With ωB97M-V//ωB97X-D3(BJ), we obtain for the fragmentation of an isolated SnCl3(OCH2CF3) molecule into SnCl3⁻ and OCH2CF3 upon electron attachment (remark: not checked against measurements) a thermochemical reaction threshold ΔE(0 K) of -0.95 eV.
With ωB97M-V//ωB97X-D3(BJ), we obtain for the gas-phase reaction e + SiCl3(NCO) → SiCl2(NCO) + Cl⁺ + 2e (remark: not checked against measurements) a thermochemical reaction threshold ΔE(0 K) of 17.82 eV.
With PBE0-D3(BJ)//ωB97X-D3(BJ), we obtain for the gas-phase dissociative ionization e⁻ + AlMeCl → AlMe + Cl⁺ + 2 e⁻ (remark: not checked against measurements) a thermochemical reaction threshold ΔE(0 K) of 16.71 eV.
Calculations on O atom elimination from CoOI upon gas-phase electron capture to leave the CoI⁻ anion with ωB97M-V//ωB97X-D3(BJ) (remark: not checked against measurements; unsure, as CCSD(T) disagrees; a ground state's spin is unsure) yield a thermochemical reaction threshold ΔE(0 K) of 2.32 eV.
With r²SCAN-D4//ωB97X-D3(BJ), we obtain for the gas-phase ion-pair formation e⁻ + Ru(dmbd)(CO)2 → Ru(dmbd)(CO)⁻ + CO⁺ + e⁻ (dmbd: 2,3-dimethylbutadiene) (remark: not checked against measurements) a thermochemical reaction threshold ΔE(0 K) of 15.16 eV.
With ωB97M-V//ωB97X-D3(BJ), we obtain for the process TeI(g) + e⁻ → Te(g) + I⁺(g) + 2e⁻ (remark: not checked against measurements) a thermochemical reaction threshold ΔE(0 K) of 12.02 eV.
Calculations on the gas-phase dissociative electron attachment e⁻ + ZrCl(OMe)2 → Zr(OMe)2⁻ + Cl with ωB97M-V//ωB97X-D3(BJ) (remark: not checked against measurements) yield a thermochemical reaction threshold ΔE(0 K) of 4.81 eV.
Calculations on the gas-phase dissociative electron attachment e⁻ + AlH2(SMe) → AlH2 + SMe⁻ with PBE0-D3(BJ)//ωB97X-D3(BJ) (remark: not checked against measurements) yield a thermochemical reaction threshold ΔE(0 K) of 2.06 eV.
Calculations on the gas-phase dissociative ionization e⁻ + BH2(NHtBu) → BH2 + NHtBu⁺ (rearranged) + 2 e⁻ with CCSD(T)//ωB97X-D3(BJ) (remark: not checked against measurements) yield a thermochemical reaction threshold ΔE(0 K) of 10.88 eV.
With r²SCAN-D4//ωB97X-D3(BJ), we obtain for the gas-phase EI fragmentation of Rh(allyl) giving [allyl]⁺ + Rh + 2e⁻ (remark: not checked against measurements; a ground state's spin is unsure; an atom's spin-orbit lowering may be too small) a thermochemical reaction threshold ΔE(0 K) of 11.30 eV.
Calculations on the gas-phase dissociative ionization e⁻ + CoCl2(SMe2) → CoCl2 + Me2S⁺ + 2 e⁻ with PBE0-D3(BJ)//ωB97X-D3(BJ) (remark: not checked against measurements) yield a thermochemical reaction threshold ΔE(0 K) of 9.50 eV.
Calculations on the dissociative attachment process e + RuCl(CO)3 → Cl⁻ + Ru(CO)3 in the gas phase with PBE0-D3(BJ)//ωB97X-D3(BJ) (remark: not checked against measurements) yield a thermochemical reaction threshold ΔE(0 K) of -0.01 eV.